Relaxed structures from a DFT study of these cases:
- dimethylbis(methylcyclopentadienyl)hafnium adsorbed on a full inhibitor layer of aniline (bound by aniline → C6H6N* + ½ H2; 5.4 per nm²) on bare Cu(111)
- the reaction [C6H6N]* + Hf(MeCp)2Me2 → Me* + [C6H6N]Hf(MeCp)2Me (Hf(MeCp)2Me2 = dimethylbis(methylcyclopentadienyl)hafnium) at a full inhibitor layer of aniline (bound by aniline → C6H6N* + ½ H2; 5.4 per nm²) on bare Cu(111)
- the reaction Hf(MeCp)2Me2 → Hf(MeCp)2Me* + Me* (Hf(MeCp)2Me2 = dimethylbis(methylcyclopentadienyl)hafnium) at a full inhibitor layer of aniline (bound by aniline → C6H6N* + ½ H2; 5.4 per nm²) on bare Cu(111)
- dimethylbis(methylcyclopentadienyl)hafnium adsorbed on a full inhibitor layer of aniline (bound by aniline → C6H6N* + ½ H2; 5.4 per nm²), less one molecule per cell, on bare Cu(111)
- the reaction [C6H6N]* + Hf(MeCp)2Me2 → Me* + [C6H6N]Hf(MeCp)2Me (Hf(MeCp)2Me2 = dimethylbis(methylcyclopentadienyl)hafnium) at a full inhibitor layer of aniline (bound by aniline → C6H6N* + ½ H2; 5.4 per nm²), less one molecule per cell, on bare Cu(111)

They can include metastable forms and reference structures, such as a clean host or a free molecule. Learned potentials proposed many of the starting structures, and made any amorphous part.

A slab (C62Cu108H68HfN8), relaxed in r2SCAN+rVV10 with the first 54 atoms held:
247
Lattice="13.0813 0 0 -6.5407 11.3288 0 0 0 35" pbc="T T F"
Cu 2.907 0 6
Cu 7.267 0 6
Cu 11.628 0 6
Cu 0.727 1.259 6
Cu 5.087 1.259 6
Cu 9.448 1.259 6
Cu -1.454 2.518 6
Cu 2.907 2.518 6
Cu 7.267 2.518 6
Cu 0.727 3.776 6
Cu 5.087 3.776 6
Cu 9.448 3.776 6
Cu -1.454 5.035 6
Cu 2.907 5.035 6
Cu 7.267 5.035 6
Cu -3.634 6.294 6
Cu 0.727 6.294 6
Cu 5.087 6.294 6
Cu -1.454 7.553 6
Cu 2.907 7.553 6
Cu 7.267 7.553 6
Cu -3.634 8.811 6
Cu 0.727 8.811 6
Cu 5.087 8.811 6
Cu -5.814 10.07 6
Cu -1.453 10.07 6
Cu 2.907 10.07 6
Cu 1.454 0 8.055
Cu 5.814 0 8.055
Cu 10.174 0 8.055
Cu -0.727 1.259 8.055
Cu 3.634 1.259 8.055
Cu 7.994 1.259 8.055
Cu 1.454 2.518 8.055
Cu 5.814 2.518 8.055
Cu 10.174 2.518 8.055
Cu -0.727 3.776 8.055
Cu 3.634 3.776 8.055
Cu 7.994 3.776 8.055
Cu -2.907 5.035 8.055
Cu 1.454 5.035 8.055
Cu 5.814 5.035 8.055
Cu -0.727 6.294 8.055
Cu 3.634 6.294 8.055
Cu 7.994 6.294 8.055
Cu -2.907 7.553 8.055
Cu 1.454 7.553 8.055
Cu 5.814 7.553 8.055
Cu -5.087 8.811 8.055
Cu -0.727 8.811 8.055
Cu 3.634 8.811 8.055
Cu -2.907 10.07 8.055
Cu 1.454 10.07 8.055
Cu 5.814 10.07 8.055
Cu 8.682 0.004 10.065
Cu 6.529 1.211 10.09
Cu 2.172 1.282 10.138
Cu 10.897 1.257 10.098
Cu 4.347 2.502 10.085
Cu 8.715 2.522 10.085
Cu 6.49 3.75 10.094
Cu 10.894 3.746 10.089
Cu 2.182 3.78 10.109
Cu 0.016 5.045 10.077
Cu 4.327 5.006 10.134
Cu 8.744 4.997 10.131
Cu -2.226 6.278 10.094
Cu 2.192 6.319 10.122
Cu 6.561 6.273 10.089
Cu 0.026 7.546 10.132
Cu 4.369 7.54 10.078
Cu -2.192 8.792 10.07
Cu 2.172 8.801 10.078
Cu -0.039 10.045 10.131
Cu 4.387 10.04 10.064
Cu -4.352 10.055 10.112
Cu -6.519 11.321 10.095
Cu -2.228 11.306 10.126
Cu -0.023 2.475 10.159
Cu 8.72 7.544 10.154
Cu 6.539 8.745 10.165
Cu -1.433 5.037 12.022
Cu -1.441 7.499 12.038
Cu 2.919 10.159 11.977
Cu 11.633 0.008 12.062
Cu 5.086 1.216 12.063
Cu 9.416 1.225 12.084
Cu 7.254 2.446 12.065
Cu 0.715 3.761 12.071
Cu 7.255 4.925 12.055
Cu 5.123 6.25 12.054
Cu 3.026 7.662 12.13
Cu 7.262 10.013 12.068
Cu 2.826 0.077 12.199
Cu -1.453 2.531 12.239
Cu 2.957 2.606 12.166
Cu 5.112 3.741 12.242
Cu 9.43 3.663 12.235
Cu 2.848 5.164 12.182
Cu 9.436 6.211 12.243
Cu 0.704 6.3 12.239
Cu -3.615 8.788 12.171
Cu 0.792 8.801 12.179
Cu 5.151 8.819 12.232
Cu -1.553 10.03 12.153
Cu 0.677 11.308 12.235
Cu 0.692 1.241 12.279
Cu 7.278 7.432 12.298
N 3.944 3.312 13.821
N 1.887 5.99 13.825
N 3.884 8.604 13.771
N -2.618 9.365 13.834
N 0.551 10.062 13.768
N 1.825 0.757 13.881
N 10.766 3.308 13.857
N 8.377 6.745 13.894
H 7.3 4.227 13.953
H -2.34 4.312 14.047
H -1.509 6.866 13.971
H 3.396 9.48 13.971
H -0.353 9.629 13.965
H 3.491 4.188 14.08
H 2.323 6.882 14.053
H 7.129 9.673 14.053
H 5.116 0.874 14.229
H 2.28 1.615 14.184
H -4.296 7.608 14.249
H -3.055 10.221 14.171
H 0.737 3.575 14.252
H 5.114 6.251 14.34
H 11.606 0.785 14.373
H 8.353 0.975 14.538
C 7.608 4.637 14.923
C -1.675 7.362 14.934
C 1.519 0.036 15.042
C 4.323 2.721 15.036
C 8.152 5.922 15.011
C 4.284 8.126 15.029
C -2.243 8.641 14.982
C -5.636 10.109 15.008
C 1.08 10.346 15.045
C 4.918 1.459 15.131
C 10.906 2.69 15.109
C 1.559 5.407 15.056
C 0.983 4.139 15.156
C 4.894 6.882 15.205
C 8.218 0.244 15.334
C 11.38 1.38 15.259
H 7.008 2.847 15.92
H 0.411 8.483 15.874
C 7.426 3.838 16.04
H -0.901 5.686 16.01
H 3.59 9.889 16.04
C -1.333 6.675 16.087
H 6.766 8.401 16.085
C 0.862 9.441 16.093
C 4.082 3.421 16.228
H 3.608 4.392 16.181
H 10.255 4.433 16.179
C 1.838 6.1 16.246
H 2.282 7.086 16.195
C 4.039 8.912 16.164
C 7.22 9.378 16.159
C 1.866 0.545 16.305
C 10.641 3.426 16.274
C 8.493 6.376 16.295
C -2.453 9.196 16.253
H -2.903 10.177 16.326
C 5.276 0.939 16.367
H 2.351 1.511 16.373
H 0.268 2.602 16.444
C 0.71 3.584 16.394
H -4.16 7.362 16.408
H -0.803 11.293 16.422
C 11.621 0.855 16.519
C 5.219 6.437 16.477
C 8.524 0.579 16.645
H 5.692 5.475 16.591
H 5.471 11.18 16.604
H 8.933 1.557 16.851
C 7.76 4.31 17.305
C -1.539 7.246 17.338
C 8.293 5.588 17.42
C -2.104 8.513 17.409
C 4.356 8.456 17.432
C 1.179 9.779 17.398
C -5.516 9.895 17.403
C 5.062 1.659 17.536
C 4.459 2.909 17.456
C 10.887 2.898 17.531
C 1.562 5.539 17.482
C -4.935 11.155 17.462
C 0.995 4.273 17.569
C 4.946 7.209 17.6
C 11.389 1.609 17.665
C 1.734 11.022 17.685
H 7.61 3.683 18.176
H -1.267 6.702 18.235
H 0.983 9.062 18.189
H 4.285 3.504 18.347
H 4.145 9.091 18.286
H 7.378 9.313 18.298
H 1.88 0.259 18.416
H 10.687 3.508 18.406
H 8.573 5.985 18.39
H 1.795 6.101 18.38
H -2.286 8.977 18.372
H 5.388 1.255 18.487
H 0.773 3.824 18.53
H 11.598 1.193 18.644
H 5.209 6.843 18.585
H 1.97 11.304 18.705
H 2.693 2.079 19.413
H -2.632 11.156 19.355
H 0.517 0.701 20.208
H -4.768 9.855 20.348
C -2.7 10.697 20.331
C 2.195 2.168 20.367
H 6.326 0.697 20.491
H 0.342 10.359 20.599
C 1.049 1.441 20.788
C -3.826 10.004 20.851
C -0.257 11.124 21.103
C -1.656 10.638 21.286
C 2.544 3.055 21.407
H 3.386 3.729 21.412
H 6.758 0.016 22.06
C 0.683 1.883 22.082
C -3.485 9.533 22.137
Hf 2.963 0.719 22.231
H 5.397 2.268 22.313
C -2.159 9.938 22.408
C 1.626 2.867 22.465
H 12.277 0.432 22.62
H 11.705 2.099 22.588
C -0.526 1.462 22.847
H -4.131 8.99 22.809
C 4.732 1.82 23.058
H -1.62 9.765 23.328
H 1.65 3.369 23.421
H 5.345 1.156 23.677
H 4.381 2.637 23.698
H -0.368 1.541 23.922
C 2.094 0.152 24.218
H -5.36 10.879 24.175
H 1.86 1.046 24.806
H -3.712 10.896 24.783

A slab (C62Cu108H68HfN8), relaxed in r2SCAN+rVV10 with the first 54 atoms held:
247
Lattice="13.0813 0 0 -6.5407 11.3288 0 0 0 35" pbc="T T F"
Cu 2.907 0 6
Cu 7.267 0 6
Cu 11.628 0 6
Cu 0.727 1.259 6
Cu 5.087 1.259 6
Cu 9.448 1.259 6
Cu -1.454 2.518 6
Cu 2.907 2.518 6
Cu 7.267 2.518 6
Cu 0.727 3.776 6
Cu 5.087 3.776 6
Cu 9.448 3.776 6
Cu -1.454 5.035 6
Cu 2.907 5.035 6
Cu 7.267 5.035 6
Cu -3.634 6.294 6
Cu 0.727 6.294 6
Cu 5.087 6.294 6
Cu -1.454 7.553 6
Cu 2.907 7.553 6
Cu 7.267 7.553 6
Cu -3.634 8.811 6
Cu 0.727 8.811 6
Cu 5.087 8.811 6
Cu -5.814 10.07 6
Cu -1.453 10.07 6
Cu 2.907 10.07 6
Cu 1.454 0 8.055
Cu 5.814 0 8.055
Cu 10.174 0 8.055
Cu -0.727 1.259 8.055
Cu 3.634 1.259 8.055
Cu 7.994 1.259 8.055
Cu 1.454 2.518 8.055
Cu 5.814 2.518 8.055
Cu 10.174 2.518 8.055
Cu -0.727 3.776 8.055
Cu 3.634 3.776 8.055
Cu 7.994 3.776 8.055
Cu -2.907 5.035 8.055
Cu 1.454 5.035 8.055
Cu 5.814 5.035 8.055
Cu -0.727 6.294 8.055
Cu 3.634 6.294 8.055
Cu 7.994 6.294 8.055
Cu -2.907 7.553 8.055
Cu 1.454 7.553 8.055
Cu 5.814 7.553 8.055
Cu -5.087 8.811 8.055
Cu -0.727 8.811 8.055
Cu 3.634 8.811 8.055
Cu -2.907 10.07 8.055
Cu 1.454 10.07 8.055
Cu 5.814 10.07 8.055
Cu 8.681 0.001 10.059
Cu 6.529 1.209 10.084
Cu 2.17 1.279 10.133
Cu 10.896 1.253 10.094
Cu 4.346 2.5 10.078
Cu 8.715 2.521 10.083
Cu 6.489 3.747 10.089
Cu 10.892 3.743 10.087
Cu 2.181 3.777 10.103
Cu 0.014 5.043 10.072
Cu 4.324 5.004 10.127
Cu 8.744 4.993 10.128
Cu -2.228 6.275 10.089
Cu 2.191 6.317 10.115
Cu 6.561 6.269 10.084
Cu 0.024 7.544 10.127
Cu 4.367 7.539 10.074
Cu 8.719 7.541 10.149
Cu -2.194 8.789 10.065
Cu 2.169 8.799 10.077
Cu -0.041 10.042 10.126
Cu 4.385 10.037 10.062
Cu -4.353 10.052 10.109
Cu -6.521 11.317 10.092
Cu -2.231 11.304 10.118
Cu -0.025 2.471 10.152
Cu 6.536 8.741 10.16
Cu 5.084 1.215 12.049
Cu -1.433 5.039 12.017
Cu 5.121 6.249 12.042
Cu -1.444 7.499 12.03
Cu 2.917 10.159 11.975
Cu 11.631 0.008 12.059
Cu 9.414 1.223 12.075
Cu 7.253 2.446 12.06
Cu 0.713 3.76 12.057
Cu 7.253 4.922 12.051
Cu 3.023 7.664 12.124
Cu -1.558 10.03 12.142
Cu 7.258 10.011 12.06
Cu 2.82 0.076 12.194
Cu -1.455 2.531 12.233
Cu 2.955 2.604 12.156
Cu 5.11 3.739 12.231
Cu 9.43 3.661 12.239
Cu 2.844 5.165 12.173
Cu 9.433 6.211 12.236
Cu 0.702 6.302 12.232
Cu -3.617 8.787 12.167
Cu 0.786 8.802 12.18
Cu 5.149 8.818 12.228
Cu 0.674 11.308 12.228
Cu 0.691 1.24 12.273
Cu 7.276 7.432 12.29
N 3.94 3.314 13.807
N 1.888 5.995 13.815
N 3.884 8.608 13.768
N -2.624 9.372 13.83
N 0.537 10.068 13.763
N 1.822 0.758 13.879
N 10.761 3.322 13.85
N 8.377 6.749 13.888
H 7.298 4.231 13.952
H -2.322 4.325 14.042
H -1.508 6.878 13.977
H 2.33 6.884 14.042
H 3.392 9.482 13.966
H -0.37 9.645 13.962
H 3.485 4.19 14.064
H 7.144 9.666 14.062
H 5.11 0.875 14.234
H 2.276 1.619 14.178
H 0.726 3.585 14.249
H -4.294 7.611 14.242
H -3.062 10.229 14.163
H 5.118 6.257 14.345
H 11.597 0.795 14.366
H 8.334 0.985 14.532
C 7.604 4.643 14.92
C -1.68 7.375 14.938
C 1.512 0.045 15.045
C 4.321 2.73 15.026
C 1.553 5.418 15.047
C 8.149 5.928 15.006
C 4.284 8.133 15.028
C -2.251 8.652 14.981
C -5.634 10.113 15.016
C 1.068 10.354 15.039
C 4.914 1.468 15.131
C 10.895 2.7 15.102
C 0.97 4.154 15.15
C 4.895 6.891 15.207
C 8.204 0.254 15.329
C 11.369 1.39 15.252
H 7.002 2.857 15.922
H 0.405 8.489 15.869
C 7.42 3.848 16.039
H -0.904 5.705 16.022
H 3.583 9.897 16.033
C -1.339 6.692 16.095
H 6.77 8.41 16.104
C 0.856 9.448 16.087
C 4.085 3.445 16.21
H 3.615 4.416 16.153
H 10.246 4.443 16.171
C 1.833 6.116 16.234
H 2.281 7.099 16.179
C 4.034 8.921 16.161
C -2.466 9.212 16.25
C 7.217 9.391 16.173
C 1.846 0.569 16.306
C 10.631 3.436 16.267
C 8.489 6.385 16.29
H -2.919 10.191 16.318
C 5.269 0.958 16.373
H 2.322 1.539 16.367
H 0.244 2.627 16.445
C 0.69 3.607 16.392
H -4.164 7.372 16.4
H -0.813 11.311 16.436
C 11.607 0.863 16.512
C 5.217 6.448 16.481
C 8.515 0.588 16.638
H 5.69 5.487 16.599
H 5.456 11.188 16.597
H 8.922 1.567 16.844
C 7.755 4.322 17.304
C -1.551 7.267 17.343
C 4.462 2.944 17.441
C 8.288 5.6 17.416
C -2.119 8.532 17.408
C 4.346 8.467 17.431
C 1.179 9.784 17.391
C -5.532 9.922 17.415
C 5.058 1.691 17.535
C 10.873 2.907 17.525
C 1.549 5.562 17.472
C -4.963 11.188 17.467
C 0.974 4.301 17.563
C 4.936 7.22 17.603
C 11.375 1.617 17.658
C 1.734 11.028 17.677
H 7.604 3.696 18.175
H -1.28 6.726 18.242
H 0.992 9.064 18.181
H 4.295 3.55 18.325
H 4.13 9.103 18.283
H 7.36 9.349 18.315
H 1.831 0.304 18.422
H 10.671 3.516 18.399
H 8.567 5.999 18.386
H 1.784 6.129 18.368
H -2.306 8.998 18.369
H 5.375 1.294 18.491
H 0.746 3.859 18.525
H 11.581 1.198 18.636
H 5.192 6.854 18.59
H 1.978 11.306 18.696
H 2.721 2.097 19.243
H -2.684 11.116 19.336
C 2.33 2.337 20.22
H 6.416 0.415 20.265
C -2.758 10.75 20.35
H 0.516 1.044 20.382
H -4.907 10.159 20.52
H 0.235 10.048 20.562
C 1.169 1.783 20.823
H 3.757 3.876 20.961
C -3.93 10.239 20.972
C -0.247 10.934 20.986
C 2.861 3.293 21.112
C -1.683 10.647 21.267
H 5.712 2.294 21.853
H 0.294 11.206 21.892
Hf 3.145 1.022 22.149
C 0.977 2.402 22.082
C 2.04 3.317 22.262
C -3.585 9.845 22.282
C -2.209 10.112 22.466
C 5.073 2.021 22.7
H -0.992 2.887 22.742
H -0.581 1.183 22.923
C -0.183 2.196 22.998
H -4.256 9.443 23.024
H 2.203 3.917 23.145
H 4.87 2.945 23.251
H 5.669 1.372 23.352
H -1.649 9.952 23.376
H 0.089 2.376 24.038
C 2.422 0.75 24.251
H 1.451 0.252 24.351
H 3.143 0.144 24.811
H 2.337 1.717 24.758

A slab (C62Cu108H68HfN8), relaxed in r2SCAN+rVV10 with the first 54 atoms held:
247
Lattice="13.0813 0 0 -6.5407 11.3288 0 0 0 35" pbc="T T F"
Cu 2.907 0 6
Cu 7.267 0 6
Cu 11.628 0 6
Cu 0.727 1.259 6
Cu 5.087 1.259 6
Cu 9.448 1.259 6
Cu -1.454 2.518 6
Cu 2.907 2.518 6
Cu 7.267 2.518 6
Cu 0.727 3.776 6
Cu 5.087 3.776 6
Cu 9.448 3.776 6
Cu -1.454 5.035 6
Cu 2.907 5.035 6
Cu 7.267 5.035 6
Cu -3.634 6.294 6
Cu 0.727 6.294 6
Cu 5.087 6.294 6
Cu -1.454 7.553 6
Cu 2.907 7.553 6
Cu 7.267 7.553 6
Cu -3.634 8.811 6
Cu 0.727 8.811 6
Cu 5.087 8.811 6
Cu -5.814 10.07 6
Cu -1.453 10.07 6
Cu 2.907 10.07 6
Cu 1.454 0 8.055
Cu 5.814 0 8.055
Cu 10.174 0 8.055
Cu -0.727 1.259 8.055
Cu 3.634 1.259 8.055
Cu 7.994 1.259 8.055
Cu 1.454 2.518 8.055
Cu 5.814 2.518 8.055
Cu 10.174 2.518 8.055
Cu -0.727 3.776 8.055
Cu 3.634 3.776 8.055
Cu 7.994 3.776 8.055
Cu -2.907 5.035 8.055
Cu 1.454 5.035 8.055
Cu 5.814 5.035 8.055
Cu -0.727 6.294 8.055
Cu 3.634 6.294 8.055
Cu 7.994 6.294 8.055
Cu -2.907 7.553 8.055
Cu 1.454 7.553 8.055
Cu 5.814 7.553 8.055
Cu -5.087 8.811 8.055
Cu -0.727 8.811 8.055
Cu 3.634 8.811 8.055
Cu -2.907 10.07 8.055
Cu 1.454 10.07 8.055
Cu 5.814 10.07 8.055
Cu 6.542 1.213 10.086
Cu 2.177 1.277 10.124
Cu 10.908 1.261 10.08
Cu -0.008 2.488 10.125
Cu 4.353 2.504 10.075
Cu 8.737 2.531 10.09
Cu 6.507 3.749 10.091
Cu -2.169 3.781 10.103
Cu 2.162 3.773 10.068
Cu 4.364 5.012 10.069
Cu 8.751 5.005 10.133
Cu 2.159 6.325 10.111
Cu 6.563 6.277 10.088
Cu 0.004 7.541 10.128
Cu 4.335 7.538 10.127
Cu -2.193 8.779 10.079
Cu 2.178 8.783 10.092
Cu -4.362 10.05 10.112
Cu -0.042 10.047 10.117
Cu 4.388 10.032 10.067
Cu -6.518 11.326 10.091
Cu -2.228 11.298 10.121
Cu 2.148 11.322 10.061
Cu -0.028 5.064 10.158
Cu -2.217 6.247 10.154
Cu 8.721 7.54 10.155
Cu 6.52 8.737 10.175
Cu 5.095 1.221 12.043
Cu 2.897 5.109 11.998
Cu -1.442 7.477 12.047
Cu 2.931 10.116 11.98
Cu 9.427 1.21 12.06
Cu -1.427 2.521 12.124
Cu 7.272 2.453 12.065
Cu 2.968 2.607 12.132
Cu 0.756 3.772 12.061
Cu 7.272 4.929 12.059
Cu 5.123 6.237 12.054
Cu 0.795 8.824 12.126
Cu 7.23 10.009 12.074
Cu 5.084 11.311 12.055
Cu 2.816 0.089 12.178
Cu 9.45 3.691 12.237
Cu 5.125 3.754 12.205
Cu 0.766 6.314 12.248
Cu 9.392 6.259 12.242
Cu -3.617 8.806 12.161
Cu -1.529 10.032 12.158
Cu 0.681 11.302 12.214
Cu 0.689 1.248 12.255
Cu 7.24 7.459 12.303
Cu 3.006 7.554 12.318
Cu 5.095 8.785 12.288
N 10.907 3.505 13.634
H -1.924 4.49 13.704
N 3.903 3.431 13.771
N -2.637 9.454 13.806
N 0.61 10.067 13.791
N 1.829 0.832 13.868
N 8.335 6.88 13.912
H 3.406 4.286 14.022
H 7.059 4.466 14.046
N 3.824 8.566 13.996
H -0.234 9.534 14.004
H 2.28 1.705 14.136
H 0.364 4.14 14.148
N 1.228 6.625 14.095
H -1.565 6.952 14.136
H 3.395 9.492 14.062
H 7.158 9.752 14.132
H -3.071 10.33 14.092
H 5.163 1.041 14.173
H -4.304 7.736 14.239
H 8.46 1.016 14.33
H 11.668 1.001 14.274
H 1.495 7.572 14.349
H 4.92 6.24 14.827
C 10.963 2.935 14.922
C 4.313 2.866 14.98
C 7.473 4.839 14.989
C 8.098 6.091 15.041
C -2.273 8.809 14.999
C 1.094 10.485 15.036
C 1.53 0.159 15.053
C 4.936 1.618 15.075
C 11.414 1.624 15.133
C 0.797 4.48 15.093
C -1.725 7.523 15.057
C -5.618 10.228 15.069
C 8.27 0.392 15.203
C 1.269 5.813 15.178
C 4.193 8.236 15.259
C 4.772 6.987 15.604
H 10.264 4.702 15.905
H 6.881 3.068 16.02
C 10.661 3.706 16.049
H 0.403 2.641 16.06
C 7.345 4.04 16.114
H 3.584 4.529 16.113
H 0.304 8.778 16.083
H 3.618 10.161 16.058
C 0.794 3.64 16.171
C 4.059 3.558 16.17
H 6.832 8.554 16.212
C -2.491 9.472 16.216
C 0.811 9.73 16.187
H -2.93 10.458 16.195
C 1.892 0.715 16.294
C 5.272 1.089 16.309
H 2.402 1.667 16.312
H -1.005 5.941 16.304
C 8.531 6.529 16.306
C -1.405 6.945 16.279
C 4.041 9.194 16.302
C 7.26 9.545 16.254
H 5.749 0.125 16.356
C 11.63 1.141 16.416
C 1.736 6.241 16.442
H -4.08 7.498 16.395
H 12.032 0.145 16.541
C 8.544 0.882 16.468
H 2.107 7.253 16.546
H 8.98 1.865 16.562
C 5.193 6.737 16.883
H 5.69 5.796 17.081
C 10.88 3.223 17.331
C 7.823 4.469 17.348
C 4.371 3.009 17.401
C 1.295 4.048 17.423
C 8.409 5.728 17.43
C -2.164 8.897 17.43
C 1.069 10.238 17.449
C 1.642 0.05 17.483
C 4.986 1.769 17.487
C 11.385 1.941 17.526
C 1.776 5.372 17.532
C -1.61 7.625 17.475
C -5.477 10.116 17.476
C 8.21 0.154 17.603
C 4.528 8.969 17.554
C 5.07 7.704 17.934
H 1.528 3.29 18.169
H 7.761 3.819 18.214
H 10.648 3.855 18.18
H 4.103 3.553 18.296
H -2.351 9.454 18.343
H 0.751 9.673 18.316
H 4.532 9.794 18.257
H 1.939 0.513 18.419
H 5.242 1.33 18.445
H 2.326 5.685 18.415
H 8.835 6.084 18.363
H -1.354 7.15 18.415
H 7.444 9.576 18.401
H 11.588 1.572 18.526
H 8.383 0.576 18.587
H 5.957 7.739 18.592
Cu -0.024 4.925 18.707
H 1.884 7.882 18.662
H 5.584 4.748 18.974
C 2.174 8.015 19.692
H 2.896 10.118 19.738
H -2.199 5.364 19.934
H 7.446 6.387 19.938
H 2.854 4.096 20.013
C 5.574 5.186 19.959
C -1.137 5.343 20.209
Hf 4.488 7.404 20.328
C 2.707 9.193 20.261
H 5.516 10.052 20.35
C 6.576 6.041 20.475
H 6.872 8.926 20.525
H 1.669 6.05 20.599
H -0.903 6.32 20.648
C 2.096 7.037 20.709
C 5.842 9.126 20.837
C 3.439 4.029 20.931
H 3.8 3 21.009
H -1.03 4.6 21.01
C 4.593 4.98 20.963
C 2.939 8.969 21.64
H 2.761 4.207 21.767
C 6.228 6.379 21.797
C 2.575 7.628 21.907
H 5.886 9.336 21.909
C 5.005 5.735 22.096
H 3.987 10.758 22.196
H 6.785 7.027 22.455
C 3.358 9.989 22.643
H 2.602 7.156 22.877
H 4.487 5.767 23.042
H 2.475 10.482 23.058
H 3.905 9.538 23.473
